Calculated properties

Zr3Zn4Se (space group I4/mcm), S replacing Se (SSe), on 1 of 4 sublattice sites / r²SCAN+SOC / substitution energy: -0.8 eV
In4Hf3O12 (space group P1) / r2SCAN / mean electron mass: 0.34 m_e
NiAg7Au4In4 (space group P-43m) / PBEsol / energy of formation: -0.1 eV/atom
SnGe3O8 (space group C2/m), vanadium replacing Ge (site 2 of 2), on 1 of 9 sublattice sites / r²SCAN+rVV10 (remark: doubtful: it includes the strain energy of another functional's geometry) / substitution energy: -2.3 eV
CoCuSn4, (11-20) film, roughly 9 Å in thickness, a {110} face of the cubic parent, outermost tin substituted with indium / HSE06 / calculated band gap: 0.0 eV
Zn2Cr3AlSe8 (space group R-3m), neutral Cr interstitial (Cr_i), 28-atom supercell, referenced to the pure elements / MACE-MPA-0 (machine-learned potential) / defect formation energy: 1.5 eV
Mg2Cd3ZnSe6 (space group Cm), Ag substituting for Cd (site 2 of 3), 1 in 9 / r2SCAN / lattice constant a: 15.67 Å / lattice constant b: 4.188 Å / lattice constant c: 10.15 Å / mean distance from the doped site to its 4 nearest neighbours: 2.626 Å / change in volume per atom: -0.538 %
Rh8Ni (space group I4/mmm) / MACE-MPA-0 (machine-learned potential) / volume: 14 Å³/atom
Ti4ZnAl11 (space group P4mm) / vdW-DF / density of states within about 0.4 eV of the Fermi level: 0.365 states/eV per atom
Pt2S3 (space group R-3m), neutral vacant Pt site (VPt) (3-fold site), platinum-rich, 40 atoms/cell / PET-OMAD-S (machine-learned potential) (remark: doubtful: it includes the strain energy of another functional's geometry) / defect formation energy: 2.4 eV
CuAg3Sn2S4Se2 (space group P1) / r2SCAN / volume: 24 Å³/atom
wolframite-type MgMoO4 (space group P2/c), In replacing Mo (InMo), on 1 of 4 sublattice sites / r²SCAN+D3(BJ) / calculated gap between filled and empty levels: 0.618 eV
YFeF6(001) surface (space group Fm-3m), 4.1-Å-thick slab / HSE06 / mean distance to the nearest neighbour: 1.952 Å / distance between the film's outermost nuclei: 3.618 Å / shortest distance between two atoms: 1.809 Å
AgLiCdSiSe4 (space group I-4) / MGGAC / mean electron mass: 0.24 m_e
Fe (space group Fm-3m) / MACE-MPA-0 (machine-learned potential) / longitudinal speed of sound in a polycrystal: 4.273 km/s / transverse speed of sound in a polycrystal: 2.898 km/s / elastic Debye temperature: 432.6 K; vs lab value: Fe (Im-3m): transverse speed of sound = 3200 m/s; Fe (phase not stated): longitudinal speed of sound = 5950 m/s (polycrystal, 293 K, isotropic, unbounded solid), Debye temperature = 467 K (calorimetric, approximate high-temperature limit)
Na4InRh3Se8 (space group R-3m) / PBEsol / elastic constant C33: 62.28 GPa / elastic constant C44: 21.22 GPa / highest zone-centre vibration of the computed cell: 237.2 cm⁻¹ / energy of mixing from NaRhSe2 and NaInSe2 in the R-3m structure: 15.66 meV/atom / Poisson's ratio (Hill average): 0.280 / longitudinal speed of sound in a polycrystal: 3.970 km/s
Bi4SeTe5 (space group P2/m) / PET-OMat-S+D3(BJ) (machine-learned potential) / volume: 33 Å³/atom
As2OS2 (space group P1), neutral O vacancy (site 2 of 2), 30-atom cell, from the pure elements / LDA (remark: doubtful: it includes the strain energy of another functional's geometry) / defect formation energy: 2.8 eV
Zn3Al (space group P4/mmm), neutral Al vacancy, 32-atom cell / SOGGA / density of states within about 0.4 eV of the Fermi level: 0.280 states/eV per atom
MgPd6Zn5 (space group Cmmm), neutral vacant Zn site (VZn) (site 2 of 3), supercell size: 36 atoms / PBEsol / density of states within about 0.4 eV of the Fermi level: 0.230 states/eV per atom
Y6Zn5Sn (space group C2/m), Ni replacing Zn (NiZn) (site 2 of 3), on 1 of 10 sublattice sites / r²SCAN+rVV10 / density of states within about 0.4 eV of the Fermi level: 0.643 states/eV per atom
La2NiAgZn(001) surface (space group P21/m), 20.7-Å-thick slab / HSE06 / density of states within about 0.2 eV of the Fermi level: 0.598 states/eV per atom
Ba3ScSn2O9 (space group P-3m1), S replacing O (SO) (next to 2 Sn), on 1 of 18 sublattice sites / PBEsol / density of states within about 0.4 eV of the Fermi level: 0.553 states/eV per atom
K4Ru2OCl10 (space group I4/mmm), Te replacing Cl (TeCl) (1-fold site), on 1 of 20 sublattice sites / BEEF-vdW / net spin moment of the cell: 1 μB / largest spin moment on one atom: 0.750 μB
wurtz-stannite Li2CdGeO4 / HSE06 / calculated widest gap near the Fermi level: 4.148 eV / calculated gap between filled and empty levels: 4.148 eV
La2AgAu3Sn4 (space group P-4m2), neutral vacant Au site (VAu) (4-fold site), 30-atom supercell, referenced to the pure elements / HSE06 (remark: doubtful: it includes the strain energy of another functional's geometry) / defect formation energy: 1.3 eV
Sr2Ca2Bi2S (space group I4/mmm), (100) surface, 5.2 Å film / PBEsol / surface energy: 0.5 J/m2
La2RuAlO6 (space group R-3) / PBEsol (remark: without LO-TO splitting) / top optical phonon: 737 cm-1
Hf5S8Se2, neutral vacant Se site (VSe) in a sheet, supercell size: 30 atoms / r2SCAN / work function: 4.8 eV
TaNbN (space group P-3m1) / PBEsol / density of states within about 0.4 eV of the Fermi level: 0.402 states/eV per atom
Pt7Ni (space group Fm-3m), Fe substituting for Ni, 1 in 4 / r2SCAN / lattice constant a: 7.809 Å / mean distance from the doped site to its 12 nearest neighbours: 2.754 Å / change in volume per atom: 0.309 %
Ti5Ir6Zn (space group C2/m), neutral Zn on the Ir site (ZnIr) (next to 4 Ir, 6 Ti and 2 Zn), 24-atom supercell, referenced to the pure elements / r2SCAN / defect formation energy: 1.4 eV